Q: What does PBEsol ΔSCF on r²SCAN+rVV10 geometries give for a surface O atom (bonded to H and Al, and to Si of the adsorbate; 0.1 Å below the adsorbate-free surface's top heavy atom) beside intact adsorbed SiMeCl3 on amorphous Al₂O₃ with a surface OH density of 7.2 nm⁻² (0.90 nm⁻² coverage) (remark: its lab check passed, but had no case like this; one small patch, and a learned potential made the glass; the surface is metastable, as it has a lower form; at best metastable, as a reacted form is lower; a bond of the surface opens)?
A: The O 1s core-level binding energy (CLBE, from the surface's pre-adsorption vacuum level, aligned to one measured peak) is 538.40 eV and the EB(O 1s) − EB(substrate O 1s) is 2.36 eV.

Task: estimate the PBEsol ΔSCF on r²SCAN+rVV10 geometries result for a surface O atom (bonded to Si, and to Zr of the adsorbate; 0.5 Å below the adsorbate-free surface's top heavy atom) beside reacted ZrCl4 (split into Cl3Zr (on O) and Cl (on Si)) on a-SiO₂ (4.1 Si-CH₃/nm²) (0.69 nm⁻² coverage) (remark: its lab check passed, but had no case like this; one small patch, and a learned potential made the glass; other products may be lower).
Answer: O 1s core-level binding energy (CLBE, from the surface's pre-adsorption vacuum level, aligned to one measured peak) 536.67 eV and EB(O 1s) − EB(substrate O 1s) -0.64 eV

Q: What does PBEsol ΔSCF on r²SCAN+rVV10 geometries give for a surface O atom (bonded to Ga, and to Mo of the adsorbate; 0.3 Å above the adsorbate-free surface's top heavy atom) beside the adsorbed product of the step O-MoO2Cl* + H2O → O-MoO2(OH)* + HCl (earlier: MoO2Cl2 binds at O-H and loses Cl as HCl) on amorphous InGaZnO₄ with a surface OH density of 6.9 nm⁻² (0.86 nm⁻² coverage) (remark: its lab check passed, but had no case like this; one small patch, and a learned potential made the glass; the surface is metastable, as it has a lower form; the product may have lower forms)?
A: The O 1s core-level binding energy (CLBE, from the surface's pre-adsorption vacuum level, aligned to one measured peak) is 536.50 eV and the EB(O 1s) − EB(substrate O 1s) is 1.86 eV.

Q: What does r²SCAN ΔSCF on r²SCAN+rVV10 geometries give for an O atom (in O3Ru; bonded to Ru, and to Si of the surface) of reacted RuO4 (split into O2Ru (on Si) and 2 × O (on Si)) on Si(100)-(2×1), with one H on each dimer atom (coverage 0.85 per nm²) (remark: its lab check passed, but had no case like this; other products may be lower)?
A: The O 1s core-level binding energy (CLBE, from the surface's pre-adsorption vacuum level, aligned to one measured peak) is 534.48 eV.

Q: What does r²SCAN ΔSCF on r²SCAN+rVV10 geometries give for a surface O atom (bonded to 3 Hf; 2.5 Å below the surface's top heavy atom; one of 3 alike) of HfO₂(1̄11) (monoclinic, clean surface) (remark: its lab check passed, but had no case like this)?
A: The O 1s CEBE (vs. vacuum, calibrated to one measured line) is 535.28 eV, the EB(O 1s) − EB(substrate O 1s) is -0.21 eV, the O 1s XPS shift due to initial-state effects, measured from the substrate's own peak is -0.30 eV and the final-state term of ΔEB(O 1s) relative to the substrate peak is 0.09 eV.

Q: What does RPBE ΔSCF on r²SCAN+rVV10 geometries give for a surface O atom (bonded to 3 Mo, and to Hf of the adsorbate; 0.2 Å above the adsorbate-free surface's top heavy atom; one of 2 alike) beside reacted HfCp2Me2 (split into C11H13Hf (on O) and CH3 (on Mo)) on O(2×1)/Mo(110) with threefold-hollow adsorption at θ_O = 0.5 (0.89 nm⁻² coverage) (remark: its lab check passed, but had no case like this; other products may be lower)?
A: The Fermi-referenced O 1s XPS binding energy calibrated to a single measured peak is 530.56 eV.

Q: What does r²SCAN ΔSCF on r²SCAN+rVV10 geometries give for an O atom (bonded to 2 Si of the surface) of reacted N2O (split into N2 (on Ni) and O (on Si)) on bare NiSi (010) substrate (Pnma axes, b < a, c) (0.89 nm⁻² coverage) (remark: its lab check passed, but had no case like this; the thin slab distorts; the surface is metastable, as it has a lower form; other products may be lower)?
A: The Fermi-referenced O 1s XPS binding energy calibrated to a single measured peak is 530.45 eV.

Q: What does r²SCAN ΔSCF give for an O atom (bonded to 4 Hf at 2.12 to 2.40 Å; 2.2 Å from the defect's centre; 4.0 Å into the monoclinic HfO2(010) from the electrode's outer plane) at an O vacancy (1.9 Å into the monoclinic HfO2(010) from the electrode's outer plane) in a stack of monoclinic HfO2(010) between Mo(110) electrodes with 5.6 more O per nm² (remark: atoms' shifts narrowly missed their lab check; one small model of the interface; the oxide's binding energies are probably too high)?
A: The XPS binding energy of O 1s with respect to the Fermi level, calibrated to a single experimental line is 531.32 eV.

Task: estimate the PBEsol ΔSCF on r²SCAN+rVV10 geometries result for a surface O atom (bonded to 3 Ti, and to Hf of the adsorbate; 1.1 Å below the adsorbate-free surface's top heavy atom) beside the adsorbed product of the step HfCl4 → HfCl3* + Cl* on bare TiO₂ rutile (110) surface (0.87 nm⁻² coverage) (remark: its lab check passed, but had no case like this; the product may have lower forms).
Answer: O 1s core-level binding energy (CLBE, from the surface's pre-adsorption vacuum level, aligned to one measured peak) 536.27 eV and EB(O 1s) − EB(substrate O 1s) 0.15 eV

Q: What does HSE06 ΔSCF on r²SCAN+rVV10 geometries give for a surface O atom (bonded to Si, and to Hf of the adsorbate; level with the adsorbate-free surface's top heavy atom) beside the adsorbed product of the step O-H* + HfCl4 → O-HfCl3* + HCl on 4H-SiC(0001) with each outermost Si capped by one OH (1.02 nm⁻² coverage) (remark: its lab check passed, but had no case like this; an idealized termination; the product may have lower forms)?
A: The O 1s core-level binding energy (CLBE, from the surface's pre-adsorption vacuum level, aligned to one measured peak) is 535.28 eV.

Q: What does RPBE ΔSCF on r²SCAN+rVV10 geometries give for a surface O atom (bonded to 3 Ti; accepting an H bond from F; 0.1 Å below the adsorbate-free surface's top heavy atom; one of 2 alike) beside reacted hexafluorobutadiene (split into C4HF5 (with H from the slab, with no bond to the surface) and HF (with H from the slab, with no bond to the surface)) on TiN(111), with a full layer of O in the places of the next N, and H on one O in three (coverage 1.08 per nm²) (remark: its lab check passed, but had no case like this; an idealized termination; other products may be lower)?
A: The Fermi-referenced O 1s XPS binding energy calibrated to a single measured peak is 530.08 eV.

Task: estimate the RPBE ΔSCF on r²SCAN+rVV10 geometries result for an O atom (bonded to H and C, and to Ru of the surface; donating an H bond to O) of intact adsorbed BuOH on 0.25 ML O(hcp)/Ru(0001)-(2×2) (0.99 nm⁻² coverage) (remark: its lab check passed, but had no case like this).
Answer: Fermi-referenced O 1s XPS binding energy calibrated to a single measured peak 532.86 eV

Q: What does r²SCAN ΔSCF give for an O atom (bonded to 1 Ti at 1.80 Å and 2 Hf at 2.08 to 2.21 Å; bonded to the added Ti; 3.9 Å into the amorphous HfO2 from the electrode's outer plane) at Ti on Hf's site (2.6 Å into the amorphous HfO2 from the electrode's outer plane) in a stack of TiN(001)/a-HfO₂/TiN(001) MIM structure with 5.2 added oxygen atoms per nm² (remark: atoms' shifts narrowly missed their lab check; one small model of the interface; the stack has a lower, rebuilt form; the oxide's binding energies are probably too high)?
A: The XPS binding energy of O 1s with respect to the Fermi level, calibrated to a single experimental line is 529.67 eV.